Q: What does PBEsol+SOC give for Tl₂MnSiSe₄ (I4̄2m, tetragonal)?
A: The largest spin moment on one atom is 4.230 μB and the largest orbital moment on one atom, in size is 0.013 μB.

Task: estimate the LAK result for Cs3FeSe4 (I4/mmm) (remark: not the ground state).
Answer: largest spin moment on one atom 3.278 μB

Q: What does mBEEF give for Cs₂MnF₆ (P3̄m1, trigonal)?
A: The largest spin moment on one atom is 2.776 μB.

Task: estimate the DFT-HSE06 result for C₁₂H₂₀CoN₂O₁₂ (C2/m, monoclinic).
Answer: largest spin moment on one atom 2.770 μB

Q: What does WC give for Y3Ni2MnAl3 (P-62m) (spins up-up-down)?
A: The largest spin moment on one atom is 2.652 μB.

Q: What does revTPSS give for K₂MoOCl₅ (I4mm, tetragonal)?
A: The largest spin moment on one atom is 0.846 μB.

Q: What does PBEsol+SOC give for MgV₂P₂O₁₀ (C2/m, monoclinic)?
A: The largest spin moment on one atom is 0.982 μB and the largest orbital moment on one atom, in size is 0.018 μB.

Task: estimate the DFT-r2SCAN result for perovskite ScVO₃ (+0.5% uniaxial deformation along [010]).
Answer: largest spin moment on one atom 1.592 μB, energy relative to the unstrained cell 0.163 meV/atom and uniaxial stress, positive in tension 0.978 GPa

Task: estimate the DFT-PBEsol result for MgCo2 (Fd-3m) (spins tetrahedral).
Answer: largest spin moment on one atom 0.532 μB

Task: estimate the DFT-HSE06 result for La₃FeInS₇ (P6₃, hexagonal) (remark: not the ground state).
Answer: largest spin moment on one atom 3.512 μB

Task: estimate the LDA+U result for KMnVF₆ (P312, trigonal) (-3% (0001) biaxial strain, out-of-plane dimension fixed).
Answer: largest spin moment on one atom 4.642 μB

Q: What does vdW-DF2 give for Cs₂LiCrH₆ (P3̄m1, trigonal) (AFM, alternating (0001) planes)?
A: The largest spin moment on one atom is 2.667 μB.

Q: What does DFT-HSE06 give for Ba3NiO4 (R-3c) (-1% uniaxial strain along [0001])?
A: The largest spin moment on one atom is 1.484 μB.

Q: What does r2SCAN+D3(BJ) give for C₁₆H₂₈CuN₂O₂ (C2/c, monoclinic) (under biaxial strain of -1.5% in the (100) plane)?
A: The largest spin moment on one atom is 0.614 μB, the energy relative to the unstrained cell is 0.053 meV/atom and the mean in-plane stress, positive in tension is -0.153 GPa.

Q: What does HSEsol give for Mn₂Co₃NiAu₂N (Fmm2, orthorhombic) (under biaxial strain of -2.25% in the (001) plane)?
A: The largest spin moment on one atom is 3.583 μB.

Task: estimate the DFT-r2SCAN result for Pr₂Hf₂O₅S₂ (I4/mmm, tetragonal) (using the Pr₂Ti₂O₅S₂ cell parameters).
Answer: largest spin moment on one atom 1.839 μB